Within r²SCAN, V₂TiSrO₈ (C2/m, no. 12) is found to have a mean Bader charge on strontium atoms of 1.71 e, a mean Bader charge on titanium atoms of 2.41 e, a mean Bader charge on vanadium atoms of 2.27 e and a mean Bader charge on oxygen atoms of -1.08 e.

Pt₂Ti₂Ca (I4/mmm, no. 139) was studied in r²SCAN, where its ωp equals 2.96 eV, its rms Fermi velocity ⟨v_F²⟩^(1/2) equals 3.53 ×10⁵ m/s, its ρ0λ product equals 21.7 ×10⁻¹⁶ Ω m², its minimum plasma frequency equals 2.78 eV, its largest principal plasma frequency equals 3.28 eV and its resistivity × MFP along the best axis equals 16.3 ×10⁻¹⁶ Ω m².

Within r²SCAN, MnCrWV (F4̄3m, no. 216) is found to have a d ln μ/d ln V of the magnetic moment μ of 7.90 and an incompressibility K of 192 GPa.

Within r²SCAN, LaCuAsO (P4/nmm) is found to have a magnetic moment of 0.0 Bohr magnetons per atom.

U2Np3O10 (P-1) was studied in r2SCAN+U, where its width of the fully spin-polarized energy window below the VBM equals 2.48 eV and its CBM offset between the two spin channels equals 0.90 eV.

Within r²SCAN, TmAuAl (Pnma) is found to have a minimum Au–Al interatomic distance of 2.59 angstrom and a minimum Tm–Au interatomic distance of 2.98 angstrom.

InCuHf₄C₂ (P6̄m2, no. 187) was studied in r²SCAN, where its Hf 5d orbital occupancy per atom equals 2.9, its hafnium 5d band centre (filled states only, Fermi level at zero) equals -2.83 eV, its Cu 3d orbital occupancy per atom equals 9.6, its copper 3d band centre (filled states only, Fermi level at zero) equals -3.35 eV, its In 5s orbital occupancy per atom equals 1.1 and its indium 5s band centre (filled states only, Fermi level at zero) equals -5.50 eV.

IrV₆Sb (Pm3̄, no. 200) was studied in r²SCAN, where its Fermi-level DOS including spin-orbit effects equals 0.98 per eV per atom.

Within r2SCAN+rVV10 shifted to the HSE06 gap, CdMgTe₂ (I4̄2d, no. 122) is found to have a refractive index in the long-wavelength limit of 2.46, a high-frequency relative permittivity of 6.04, a refractive index n (λ = 589 nm) of 2.68, a zero-frequency electronic birefringence Δn(0) of 0.004, a 589 nm birefringence of 0.006 and a threshold energy for direct absorption of 1 per micrometer of 2.48 eV.

La4Ni2Ag3 (P2/m) was studied in r²SCAN, where its reflectance at 450 nm equals 46 %, its reflectance at 550 nm equals 54 %, its reflectance at 633 nm equals 56 % and its reflectance at 650 nm equals 56 %.

Within r²SCAN, NiCo₃V₁₂ (Pmmm, no. 47) is found to have an unscreened plasma energy of the conduction electrons of 2.80 eV, a minimum principal-axis bare plasma energy ħω_p,min of 2.71 eV, a lowest bulk plasmon energy of 11.67 eV, a LSPR quality factor −ε′/ε″ (λ = 633 nm) of 0.32, a solar absorptance of an opaque sample of 31 % and a daylight transmittance of a 10 nm film of 11 %.

Within r2SCAN+U shifted to the HSE06 gap, Fe₂Sr₂O₅ (Pbam, no. 55) is found to have a refractive index in the long-wavelength limit of 2.10, a high-frequency relative permittivity of 4.40, a refractive index n (λ = 589 nm) of 2.18, a zero-frequency electronic birefringence Δn(0) of 0.063, a 589 nm birefringence of 0.077 and an Abbe number (νd) of 17.

TiMn₂LiO₆ (P1, no. 1) was studied in r2SCAN+U shifted to the HSE06 gap, where its calculated optical absorption onset relative to Eg equals 0.41 eV, its threshold energy for direct absorption of 10 per micrometer equals 2.51 eV, its direct absorption coefficient at 589 nm equals 3.1 per μm and its theoretical maximum power conversion efficiency of a 0.5 μm thick solar cell from direct absorption equals 17.9 %.

InPd₂Si (Pmmn, no. 59) was studied in r²SCAN, where its cell volume per atom equals 17 Å³/atom.

Cs2ThIBr5 (I4mm) was studied in r2SCAN+rVV10, where its Cs 5p orbital occupancy per atom equals 6.0, its occupied Cs 5p band center relative to the valence band maximum equals -7.03 eV, its Th 6d orbital occupancy per atom equals 2.2, its Th 5f orbital occupancy per atom equals 0.7, its occupied Th 5f band center relative to the valence band maximum equals -1.01 eV and its I 5p orbital occupancy per atom equals 5.4.

Within r²SCAN, BaNbS3 (P63/mmc) is found to have an unscreened plasma energy of the conduction electrons of 2.17 eV, a minimum principal-axis bare plasma energy ħω_p,min of 1.20 eV, a lowest bulk plasmon energy of 1.27 eV, a width of the transparent window on the high-energy side of the plasmon of 0.58 eV, a solar absorptance of an opaque sample of 69 % and a daylight transmittance of a 10 nm film of 45 %.